Calculated properties

According to LDA, BaPbTi2O6 (I4mm) (remark: doubtful) has an electron effective mass of 0.66 m_e.